Compound & Symmetry & Method & Remark & Fermi-surface average of vF [10⁵ m/s] \\
\hline
CsCl-type CaPd & Pm-3m & r²SCAN+D3(BJ)-ATM & doubtful & 7.049 \\
ScZrInGa & P4mm & TASK & doubtful & 3.096 \\